Within r2SCAN on r2SCAN+rVV10 geometries, a surface Rh atom (bonded to 9 Rh, and to O of the adsorbate; level with the adsorbate-free surface's top heavy atom; one of 2 alike) beside intact adsorbed CF3COOH on adsorbate-free Rh(111) (at a coverage of 1.01/nm²) is found to have a ground-state Bader charge of Rh of 0.12 e, a net Bader charge of the core-ionized rhodium atom, core-hole charge included of -0.01 e and a CLS_max − CLS_min for Rh 3d5/2 over like atoms (initial state) of 0.10 eV.